First-principles data

When the (010) surface of Ca5S4Se (C2/m) (4.0 Å thick layer) is calculated with hybrid DFT (HSE06), the E_surf is 0.77 J/m^2.
When a Sb substitutional on As (Sb_As) in CoAsS (P213) (substituted fraction x = 1/8) is calculated with LAK (remark: doubtful: it includes the strain energy of another functional's geometry), the substitution energy E_sub is 0.61 eV.
When Ni substituting for W (12-fold site) in W (Pm-3n) (1 in 32) is calculated with DFT (LDA), the substitution energy E_sub is 0.31 eV.
We ran DFT (r2SCAN) on a Ni substitutional on B (Ni_B) in Mg3BN3 (P4/mmm) (substituted fraction x = 1/4) and found that its a-axis lattice constant is 3.083 Å, its unit-cell parameter c is 7.947 Å, its mean distance between the dopant and its 2 nearest neighbours is 1.719 Å and its atomic volume change ΔΩ/Ω_0 is 1.234 %.
When LaFeIrSi2 (I-4m2) is calculated with PET-OMat-S (machine-learned potential), the c44 is 92.27 GPa, the Poisson's ratio (Voigt–Reuss–Hill average) is 0.233, the longitudinal wave speed c_L in a polycrystal is 5.200 km/s, the v_t (polycrystal) is 3.069 km/s and the Debye temperature from elastic constants is 392.7 K.
We ran DFT (r2SCAN) on Nb2MoAl2 (P-1) and found that its average DOS within approximately ±0.4 eV of the Fermi level is 0.666 states/eV per atom.
When the (101) surface of SrCa5Zn4 (P4/mmm) (10.8 Å thick layer) is calculated with DFT (r2SCAN), the vacuum work function is 3.11 eV.
We ran hybrid DFT (HSE06) on the (100) surface of BaY2O2 (I4/mmm) (7.9 Å thick layer) and found that its calculated bandgap energy is 0.00 eV.
We ran DFT (r2SCAN) on HfZrBi (I4mm) and found that its ΔH_f is -0.27 eV atom⁻¹.
When the (010) surface of B3PAsSb (Cm) (6.8 Å thick layer) is calculated with HISS+SOC, the calculated bandgap energy is 1.64 eV.
We ran MACE-MPA-0 (machine-learned potential) on Ca3ZnAl3Ge2 (P-62m) and found that its c44 is 40.94 GPa, its Poisson's ratio (Voigt–Reuss–Hill average) is 0.244, its longitudinal wave speed c_L in a polycrystal is 5.121 km/s, its v_t (polycrystal) is 2.980 km/s and its Debye temperature from elastic constants is 357.0 K.
We ran DFT (r2SCAN) on a neutral Au antisite on the La site (Au_La) in La2AgAu3Sn4 (P-4m2) (vs. pure elements, 30 atoms/cell) and found that its E_f is 3.97 eV.